Calculated properties

HSE06 on r2SCAN geometries predicts that a PKA on the Si sublattice of SiO2 (α-quartz prototype, PKA CN = 4 (O), N = 180 atoms, T = 0 K, v_0 along [-0.41 0.18 0.24 -1], 51° to a PKA→neighbor bond, impact parameter b = 1.2 Å for O 1.1 Å downrange, E_PKA = 32.6 eV, single run) (remark: not checked against measurements) has an excess potential energy ΔE_pot over the pristine lattice at the trajectory's highest-energy snapshot of 25.86 eV.